1. LaRh4Bi12 [Im-3]: r2SCAN+rVV10 unscreened plasma energy of free electrons 2.47 eV, lowest plasmon 14.35 eV, plasmonic quality −ε1/ε2 at 633 nm 0.12, sunlight absorbed by an opaque piece 38 %, daylight through a 10 nm film 16 %, mean interband ε2 from 800 to 2500 nm 40
2. Pd2Pt8Zn [C2/m]: r2SCAN meta-GGA unscreened plasma energy of free electrons 3.73 eV, least unscreened plasma energy over polarisations 3.33 eV, plasmonic quality −ε1/ε2 at 633 nm 0.83, sunlight absorbed by an opaque piece 24 %, daylight through a 10 nm film 17 %, width of hyperbolic range 0.00 eV
3. YMg5 [P-62m]: r2SCAN meta-GGA unscreened plasma energy of free electrons 4.13 eV, least unscreened plasma energy over polarisations 3.67 eV, lowest plasmon 10.99 eV, plasmonic quality −ε1/ε2 at 633 nm 0.46, sunlight absorbed by an opaque piece 28 %, daylight through a 10 nm film 19 %
4. Ag6ZnIn [R-3]: r2SCAN meta-GGA unscreened plasma energy of free electrons 7.77 eV, least unscreened plasma energy over polarisations 7.17 eV, lowest plasmon 7.23 eV, plasmonic quality −ε1/ε2 at 633 nm 1.5, sunlight absorbed by an opaque piece 18 %, daylight through a 10 nm film 27 %
5. Mg2Ag3 [C2/m]: r2SCAN meta-GGA unscreened plasma energy of free electrons 7.87 eV, least unscreened plasma energy over polarisations 7.64 eV, lowest plasmon 8.29 eV, plasmonic quality −ε1/ε2 at 633 nm 1.3, sunlight absorbed by an opaque piece 19 %, daylight through a 10 nm film 31 %
6. LaPdPtZn2 [Imm2]: r2SCAN meta-GGA unscreened plasma energy of free electrons 4.29 eV, least unscreened plasma energy over polarisations 3.75 eV, lowest plasmon 11.90 eV, plasmonic quality −ε1/ε2 at 633 nm 0.32, sunlight absorbed by an opaque piece 37 %, daylight through a 10 nm film 33 %
7. ZrTaC2 [R-3m]: r2SCAN meta-GGA unscreened plasma energy of free electrons 6.23 eV, least unscreened plasma energy over polarisations 6.08 eV, lowest plasmon 17.62 eV, sunlight absorbed by an opaque piece 45 %, daylight through a 10 nm film 57 %, width of hyperbolic range 0.00 eV
8. Sc5Ru4In [P4/mmm]: r2SCAN meta-GGA unscreened plasma energy of free electrons 5.53 eV, least unscreened plasma energy over polarisations 4.58 eV, lowest plasmon 11.92 eV, sunlight absorbed by an opaque piece 43 %, daylight through a 10 nm film 28 %, width of hyperbolic range 0.00 eV
9. Zr3Nb2Ge3 [P6_3/mcm]: r2SCAN meta-GGA unscreened plasma energy of free electrons 2.71 eV, least unscreened plasma energy over polarisations 2.01 eV, lowest plasmon 18.70 eV, sunlight absorbed by an opaque piece 46 %, daylight through a 10 nm film 21 %, width of hyperbolic range 0.00 eV
10. BaCuGa2Si [Imm2]: r2SCAN meta-GGA unscreened plasma energy of free electrons 4.16 eV, least unscreened plasma energy over polarisations 3.13 eV, lowest plasmon 12.57 eV, sunlight absorbed by an opaque piece 45 %, daylight through a 10 nm film 19 %, width of hyperbolic range 0.00 eV
11. AlSnSe2 [I4/mcm]: r2SCAN+rVV10 unscreened plasma energy of free electrons 3.64 eV, least unscreened plasma energy over polarisations 2.31 eV, lowest plasmon 2.16 eV, width of clear window above plasmon 0.00 eV, sunlight absorbed by an opaque piece 61 %, daylight through a 10 nm film 69 %
12. MgAu2Sn [Pm]: r2SCAN meta-GGA unscreened plasma energy of free electrons 6.87 eV, least unscreened plasma energy over polarisations 6.44 eV, lowest plasmon 11.19 eV, plasmonic quality −ε1/ε2 at 633 nm 1.0, sunlight absorbed by an opaque piece 22 %, daylight through a 10 nm film 20 %
13. Ti2VRh9 [P4/mmm]: r2SCAN meta-GGA unscreened plasma energy of free electrons 5.62 eV, least unscreened plasma energy over polarisations 5.34 eV, lowest plasmon 9.51 eV, plasmonic quality −ε1/ε2 at 633 nm 0.01, sunlight absorbed by an opaque piece 31 %, daylight through a 10 nm film 7 %
14. VCrCoGa [F-43m]: r2SCAN meta-GGA unscreened plasma energy of free electrons 2.84 eV, lowest plasmon 16.59 eV, sunlight absorbed by an opaque piece 47 %, daylight through a 10 nm film 13 %, mean interband ε2 from 800 to 2500 nm 20
15. Pd8In2Se [P4/mmm]: r2SCAN meta-GGA unscreened plasma energy of free electrons 2.97 eV, least unscreened plasma energy over polarisations 2.85 eV, plasmonic quality −ε1/ε2 at 633 nm 0.48, sunlight absorbed by an opaque piece 35 %, daylight through a 10 nm film 23 %, width of hyperbolic range 0.00 eV
16. Sc2ZrInN [P4/mmm]: r2SCAN meta-GGA unscreened plasma energy of free electrons 3.61 eV, least unscreened plasma energy over polarisations 3.44 eV, lowest plasmon 8.21 eV, sunlight absorbed by an opaque piece 52 %, daylight through a 10 nm film 18 %, width of hyperbolic range 0.00 eV